First-principles data

Calculations on gaseous SiHClBr⁻ (singlet, anion of: bromochlorosilyl radical) with ωB97X-D3(BJ) yield a d(Si–H) of 1.526 Å, a d(Si–Cl) of 2.203 Å, a d(Si–Br) of 2.393 Å, a bromine–silicon–chlorine angle of 99 °, a bromine–silicon–hydrogen angle of 92 ° and a chlorine–silicon–hydrogen angle of 93 °. With ωB97X-D3(BJ), we obtain for gaseous SiH3(NCO)⁻ (doublet, anion of: (isocyanato)silane) (remark: the ion is at best metastable) a central atom–ligand distance d(Si–H) of 1.504 Å, a d(Si–N) of 1.685 Å, a min ∠H-Si-H of 104 °, a widest angle at silicon between two Si–H bonds of 105 °, a smallest H–Si–N valence angle of 112 ° and a maximum bond angle θ(H-Si-N) of 117 °. With B3LYP-D4/C-PCM, we obtain for the intermediate in the aqueous oxidation of the Si-H bond of Si(SiH3)(CH3)(OH)-H (a cluster model of silicon with carbon) by H2O2 (3 further explicit waters, etchant at 1 mol/L, multistep oxidation; at this point: adduct) a Si–H distance to the leaving group of 1.491 Å. With B3LYP-D4/C-PCM, we obtain for the first transition state in the aqueous cleavage of the Si-H bond of Si(GeH3)2(SiH3)-H (a cluster model of SiGe) by OH⁻ (3 further explicit waters, etchant at 1 mol/L, associative path; at this point: Si-O forms) a Si–H distance to the leaving group of 1.482 Å, an absolute value of the imaginary frequency of 113 1/cm, a silicon–oxygen separation along the forming bond of 2.392 Å and a ∠(incoming group···central atom–leaving group) of 76 °. Calculations on the intermediate in the aqueous oxidation of the Si-H bond of Si(GeH3)(SiH3)2-H (a cluster model of SiGe) by HO2⁻ (3 further explicit waters, etchant at 1 mol/L, multistep oxidation; at this point: adduct) with B3LYP-D4/C-PCM yield a Si–H distance to the leaving group of 1.491 Å, a Si–O bond distance (new bond) of 1.828 Å and an angle between the newly formed bond and the leaving-group bond of 94 °. With ωB97X-D3(BJ), we obtain for the gas-phase oxidative addition Ru(C6H6) + SiH2Cl2 → RuH(SiHCl2)(C6H6) a length of the reacting Si–H bond in the second reactant of 1.47 Å, a second-reactant Mayer bond order for the Si–H bond that undergoes reaction of 0.94 and a Hirshfeld atomic charge q(Si) in the second reactant of 0.35 e. With PBE0-D3(BJ), we obtain for gaseous SiH2(SMe2) a distance from the central Si to the ligand H atom of 1.530 Å, a distance from the central Si to the ligand S atom of 2.297 Å, a partial charge on the central Si from IAO population analysis of -0.10 e and a Bader charge of the central Si atom of 1.35 e. With ωB97X-D3(BJ), we obtain for the gas-phase insertion SiH2(CH3)2 + SiH2 → CH3SiH(CH3)SiH3 a d(Si-H) for the reacting bond of reactant 1 of 1.49 Å, a Si–H Mayer bond order in the first reactant (reacting bond) of 0.95 and a net charge on the Si atom in reactant 1 by Hirshfeld partitioning of 0.34 e. With ωB97X-D3(BJ), we obtain for the gas-phase protonolysis TS for SiHCl₃ + CH₃OH → SiCl₃OCH₃ + H₂ (along the singlet reaction coordinate) a distance between the Si and H atoms of the bond being broken of 1.69 Å, a Mayer bond order of the scissile silicon–hydrogen bond of 0.57, a distance between the H and O atoms of the bond being broken of 1.15 Å, a Mayer bond order of the scissile hydrogen–oxygen bond of 0.47, an interatomic distance R(Si-O) of the incipient bond of 1.78 Å and a BO_Mayer(Si–O) of the forming bond of 0.80. With B3LYP-D4/C-PCM, we obtain for the second transition state in the aqueous oxidation of the Si-H bond of Si(OH)2F-H by peracetic acid (3 further explicit waters, etchant at 1 mol/L, multistep oxidation; at this point: H-O forms, Si-H breaks and O-O breaks) a Si–H distance to the leaving group of 1.561 Å and an absolute value of the imaginary frequency of 627 1/cm. Calculations on the first transition state in the aqueous oxidation of the Si-H bond of Si(OSiH3)3-H (a cluster model of silicon's native oxide) by peracetic acid (3 further explicit waters, etchant at 1 mol/L, multistep oxidation; at this point: Si-O forms and H transfer) with B3LYP-D4/C-PCM yield a Si–H distance to the leaving group of 1.474 Å, an absolute value of the imaginary frequency of 242 1/cm, a silicon–oxygen separation along the forming bond of 2.024 Å and a ∠(incoming group···central atom–leaving group) of 75 °. With ωB97X-D3(BJ), we obtain for the gas-phase formation of SiCl₄ and SiH₃Cl from SiHCl₃ and SiH₂Cl₂ via ligand exchange a d(Si-H) for the reacting bond of reactant 1 of 1.47 Å, a Si–H Mayer bond order in the first reactant (reacting bond) of 0.94, a net charge on the Si atom in reactant 1 by Hirshfeld partitioning of 0.35 e, a length of the reacting Si–Cl bond in the second reactant of 2.04 Å, a second-reactant Mayer bond order for the Si–Cl bond that undergoes reaction of 1.18 and a Hirshfeld atomic charge q(Si) in the second reactant of 0.35 e. Calculations on the first transition state in the aqueous oxidation of the Si-H bond of SiH(SiH3)2-H (a cluster model of silicon) by H2O2 (3 further explicit waters, etchant at 1 mol/L, multistep oxidation; at this point: Si-O forms and 2 H transfers) with B3LYP-D4/C-PCM yield a Si–H distance to the leaving group of 1.494 Å, an absolute value of the imaginary frequency of 407 1/cm, a silicon–oxygen separation along the forming bond of 2.040 Å and a ∠(incoming group···central atom–leaving group) of 85 °. Calculations on the transition state for the gas-phase addition reaction WOCl₄ + SiH₄ → WH(SiH₃O)Cl₄ (along the singlet reaction coordinate) with ωB97X-D3(BJ) yield a distance between the Si and H atoms of the bond being broken of 1.74 Å, a Mayer bond order of the scissile silicon–hydrogen bond of 0.38, an interatomic distance R(W-H) of the incipient bond of 1.80 Å, a BO_Mayer(W–H) of the forming bond of 0.51, an interatomic distance R(Si-O) of the incipient bond of 1.95 Å and a BO_Mayer(Si–O) of the forming bond of 0.52. With ωB97X-D3(BJ), we obtain for gaseous SiH2I2⁻ (doublet, anion of: diiodosilane) a central atom–ligand distance d(Si–H) of 1.491 Å, a central atom–ligand distance d(Si–I) of 2.670 Å, a H–Si–H angle of 106 °, a smallest H–Si–I valence angle of 96 °, a maximum bond angle θ(H-Si-I) of 97 ° and an I–Si–I angle of 159 °. Calculations on the intermediate in the aqueous cleavage of the Si-H bond of Si(GeH3)2(OH)-H (a cluster model of SiGe) by HF2⁻ (3 further explicit waters, etchant at 1 mol/L, associative path; at this point: adduct) with B3LYP-D4/C-PCM yield a Si–H distance to the leaving group of 1.486 Å, a Si–F bond distance (new bond) of 1.785 Å and an angle between the newly formed bond and the leaving-group bond of 90 °. Calculations on the gas-phase oxidative addition Rh(EtCp) + SiH4 → RhH(EtCp)(SiH3) with ωB97X-D3(BJ) yield a Si···H distance for the cleaved bond in the product of 2.31 Å, a MBO of the broken Si–H bond in the product of 0.14, a length of the new rhodium–silicon bond in the reaction product of 2.14 Å, a Mayer bond order between the newly bonded Rh and Si atoms in the product of 1.17, a length of the new rhodium–hydrogen bond in the reaction product of 1.56 Å and a Mayer bond order between the newly bonded Rh and H atoms in the product of 0.79. Calculations on the first intermediate in the aqueous cleavage of the Si-H bond of Si(GeH3)3-H (a cluster model of SiGe) by OH⁻ (3 further explicit waters, etchant at 1 mol/L, associative path; at this point: adduct) with B3LYP-D4/C-PCM yield a Si–H distance to the leaving group of 1.492 Å, a Si–O bond distance (new bond) of 1.822 Å and an angle between the newly formed bond and the leaving-group bond of 94 °. Calculations on the first transition state in the aqueous cleavage of the Si-H bond of SiF3-H by HF (3 further explicit waters, etchant at 1 mol/L, associative path; at this point: Si-F forms and 2 H transfers) with B3LYP-D4/C-PCM yield a Si–H distance to the leaving group of 1.449 Å, an absolute value of the imaginary frequency of 84 1/cm, a silicon–fluorine separation along the forming bond of 2.505 Å and a ∠(incoming group···central atom–leaving group) of 73 °. With ωB97X-D3(BJ), we obtain for gaseous SiHFI⁺ (singlet, cation of: fluoroiodosilyl radical) a d(Si–H) of 1.464 Å, a d(Si–F) of 1.549 Å, a d(Si–I) of 2.279 Å, a fluorine–silicon–hydrogen angle of 114 °, a fluorine–silicon–iodine angle of 120 ° and a hydrogen–silicon–iodine angle of 126 °. With ωB97X-D3(BJ), we obtain for the abstraction reaction SiHCl₃ + O → SiCl₃ + OH in the gas phase a d(Si-H) for the reacting bond of reactant 1 of 1.47 Å, a Si–H Mayer bond order in the first reactant (reacting bond) of 0.94 and a net charge on the Si atom in reactant 1 by Hirshfeld partitioning of 0.35 e. With ωB97X-D3(BJ), we obtain for gaseous SiH(OEt)⁻ (doublet, anion of: ethoxohydridosilicon) a central atom–ligand distance d(Si–H) of 1.563 Å, a d(Si–O) of 1.743 Å and a hydrogen–silicon–oxygen angle of 96 °. Calculations on the gas-phase protonolysis TS for SiH(CH₃)₃ + HI → SiI(CH₃)₃ + H₂ (along the singlet reaction coordinate) with ωB97X-D3(BJ) yield a distance between the Si and H atoms of the bond being broken of 1.81 Å, a Mayer bond order of the scissile silicon–hydrogen bond of 0.30, a distance between the H and I atoms of the bond being broken of 2.22 Å, a Mayer bond order of the scissile hydrogen–iodine bond of 0.18, an interatomic distance R(Si-I) of the incipient bond of 3.05 Å and a BO_Mayer(Si–I) of the forming bond of 0.45. Calculations on the first transition state in the aqueous oxidation of the Si-H bond of Si(SiH3)2(OH)-H (a cluster model of silicon) by H2O2 (3 further explicit waters, etchant at 1 mol/L, multistep oxidation; at this point: Si-O forms and 3 H transfers) with B3LYP-D4/C-PCM yield a Si–H distance to the leaving group of 1.554 Å, an absolute value of the imaginary frequency of 558 1/cm, a silicon–oxygen separation along the forming bond of 1.895 Å and a ∠(incoming group···central atom–leaving group) of 173 °. Calculations on the second transition state in the aqueous cleavage of the Si-H bond of Si(SiH3)2(OH)-H (a cluster model of silicon) by water (3 further explicit waters, in pure water, associative path; at this point: Si-H breaks and H transfer) with B3LYP-D4/C-PCM yield a Si–H distance to the leaving group of 1.781 Å and an absolute value of the imaginary frequency of 601 1/cm. With B3LYP-D4/C-PCM, we obtain for the first transition state in the aqueous oxidation of the Si-H bond of Si(GeH3)(SiH3)(OH)-H (a cluster model of SiGe) by HO2⁻ (3 further explicit waters, etchant at 1 mol/L, multistep oxidation; at this point: Si-O forms) a Si–H distance to the leaving group of 1.514 Å, an absolute value of the imaginary frequency of 94 1/cm, a silicon–oxygen separation along the forming bond of 2.311 Å and a ∠(incoming group···central atom–leaving group) of 176 °. Calculations on the intermediate in the aqueous cleavage of the Si-H bond of Si(OSiH3)3-H (a cluster model of silicon's native oxide) by HF with H3O⁺ (3 further explicit waters, etchant at 1 mol/L, its parts already together, associative path; at this point: adduct) with B3LYP-D4/C-PCM yield a Si–H distance to the leaving group of 1.476 Å, a Si–F bond distance (new bond) of 1.748 Å and an angle between the newly formed bond and the leaving-group bond of 89 °. Calculations on gaseous SiH(OSiH3)⁺ (doublet, cation of: hydrido(siloxo)silicon) with ωB97X-D3(BJ) yield a central atom–ligand distance d(Si–H) of 1.507 Å, a central atom–ligand distance d(Si–O) of 1.547 Å and a H-Si-O angle (at the central atom) of 115 degrees. With B3LYP-D4/C-PCM, we obtain for the first transition state in the aqueous cleavage of the Si-H bond of Si(OH)3-H by OH⁻ (3 further explicit waters, etchant at 1 mol/L, associative path; at this point: Si-O forms) a Si–H distance to the leaving group of 1.469 Å, an absolute value of the imaginary frequency of 136 1/cm, a silicon–oxygen separation along the forming bond of 2.504 Å and a ∠(incoming group···central atom–leaving group) of 76 °. Calculations on the gas-phase insertion SiH4 + GeH2 → GeH3SiH3 with ωB97X-D3(BJ) yield a Si···H distance for the cleaved bond in the product of 3.24 Å, a MBO of the broken Si–H bond in the product of 0.00, a length of the new silicon–germanium bond in the reaction product of 2.36 Å, a Mayer bond order between the newly bonded Si and Ge atoms in the product of 0.96, a length of the new germanium–hydrogen bond in the reaction product of 1.54 Å and a Mayer bond order between the newly bonded Ge and H atoms in the product of 0.96. With ωB97X-D3(BJ), we obtain for the ligand-exchange reaction SiH₃N(CH₃)₂(g) + Al(CH₃)₃(g) → SiH₂(CH₃)(N(CH₃)₂)(g) + AlH(CH₃)₂(g) a d(Si-H) for the reacting bond of reactant 1 of 1.49 Å, a Si–H Mayer bond order in the first reactant (reacting bond) of 0.95, a net charge on the Si atom in reactant 1 by Hirshfeld partitioning of 0.34 e, a length of the reacting Al–C bond in the second reactant of 1.96 Å, a second-reactant Mayer bond order for the Al–C bond that undergoes reaction of 1.05 and a Hirshfeld atomic charge q(Al) in the second reactant of 0.59 e. Calculations on the first transition state in the aqueous oxidation of the Si-H bond of SiH2F-H by HO2⁻ (3 further explicit waters, etchant at 1 mol/L, multistep oxidation; at this point: Si-O forms) with B3LYP-D4/C-PCM yield a Si–H distance to the leaving group of 1.473 Å, an absolute value of the imaginary frequency of 36 1/cm, a silicon–oxygen separation along the forming bond of 2.716 Å and a ∠(incoming group···central atom–leaving group) of 76 °.